| Formula | System | Theory | Remark | Initial-state Zr 3d binding-energy shift from the perfect crystal (one atom 2.6 Å from the defect's centre) [eV] | Initial-state Zr 3d binding-energy shift from the perfect crystal (one atom 2.8 Å from the defect's centre) [eV] | Initial-state Zr 3d binding-energy shift from the perfect crystal (one atom 3.6 Å from the defect's centre) [eV] |
|---|---|---|---|---|---|---|
| zircon (ZrSiO₄) | complex formed by a P substitutional on Si and the O vacancy, net charge +1 e | r2SCAN meta-GGA | such values missed their lab check, which had only other elements | 0.39 | 0.53 | 0.29 |